First-principles data

compound; symmetry; functional; remark; result
CuGeSr; P-6m2; r²SCAN; -; "average QTAIM atomic volume of Sr 19.9 Å^3; average QTAIM atomic volume of Cu 21.1 Å^3; average QTAIM atomic volume of Ge 28.9 Å^3"
Al2CO (aluminium monoxycarbide); I-42d; r²SCAN; -; r2SCAN band gap without spin-orbit coupling 2.32 eV
Cl6CsNbTl; C2/c; r²SCAN+rVV10 shifted to the HSE06 gap; -; "calculated absorption onset relative to the band gap 0.10 eV; photon energy at which the direct absorption coefficient reaches 10 μm⁻¹ 4.16 eV; direct-transition absorption coefficient α(589 nm) 0.00 per μm; ideal PCE at 0.5 μm absorber thickness (direct transitions only) 8.9 %"
FeTaO4 (iron orthotantalate); P2/c; r²SCAN+U; -; bulk modulus B 211 GPa
AgAu6SiSr2; C2/m; r²SCAN; -; "partial DOS of Sr 4d states at E_F per eV and Sr atom 0.44; partial DOS of Ag 4d states at E_F per eV and Ag atom 0.046; partial DOS of Au 5d states at E_F per eV and Au atom 0.081; partial DOS of Si 3p states at E_F per eV and Si atom 0.49"
Fe2Rh3Cu; P4/mmm; r²SCAN; -; density of states at the Fermi energy 0.40 per eV per atom
thortveitite-type copper(II) pyroarsenate; -; r²SCAN+U; -; "n(O 2p) per atom summed over filled states 5.0; O 2p-band center vs. VBM (occupied states) -2.72 eV"
CaCuScSe2Te; Cmcm; r²SCAN shifted to the HSE06 gap; -; "calculated absorption onset relative to the band gap 0.18 eV; photon energy at which the direct absorption coefficient reaches 10 μm⁻¹ 2.35 eV; direct-transition absorption coefficient α(589 nm) 3.3 per μm; ideal PCE at 0.5 μm absorber thickness (direct transitions only) 21.4 %"
V3TeCl7; P3m1; r²SCAN+U+rVV10; -; formation enthalpy -1.3 eV atom⁻¹
MgMn4S8; F-43m; r²SCAN; -; "Im ε_inter at ħω = 3 eV 7.2; Im ε_inter at ħω = 5 eV 5.0"
LaO2; P-1; r²SCAN; -; "elastic modulus c44 58.0 GPa; elastic modulus c55 43.6 GPa; elastic modulus c66 33.1 GPa; elastic modulus c14 0.1 GPa; elastic modulus c15 -0.1 GPa; elastic modulus c16 15.1 GPa"
Mo5SnV6; Immm; r²SCAN; -; "Im ε_inter at ħω = 0.5 eV 98; Im ε_inter at ħω = 0.75 eV 80; Im ε_inter at ħω = 1 eV 62; Im ε_inter at ħω = 1.25 eV 51; Im ε_inter at ħω = 1.5 eV 44; Im ε_inter at ħω = 2 eV 29"
Mg2AgSn2; Cmmm; r²SCAN; -; "tin electric field gradient (V_zz) 2.27 ×10²¹ V/m²; EFG asymmetry parameter η at the Sn site 0.18"
Ba3Ge2Mg; Ibam; r²SCAN with spin–orbit coupling; -; "energy separation of the spin-split valence bands 0.00 meV; spin-splitting parameter α of the valence band 0.00 eV Å; conduction-band spin splitting Δ_c 0.00 meV; SOC-induced spin-splitting parameter α (conduction band) 0.00 eV Å"
In11La5Ni6; Cmmm; r²SCAN; metallic, and in good metals electrons carry most of the heat; "K/G 1.94; longitudinal acoustic velocity 4.12 km/s; transverse acoustic velocity 2.28 km/s; Debye velocity 2.54 km/s; Debye temperature (Θ_D) 270 K; minimum lattice thermal conductivity κ_min 0.62 W m-1 K-1"
C2SbSnTi4; P-6m2; r²SCAN; -; "reflectance (λ = 450 nm) 42 %; reflectance (λ = 550 nm) 47 %; reflectance (λ = 633 nm) 49 %; reflectance (λ = 650 nm) 50 %"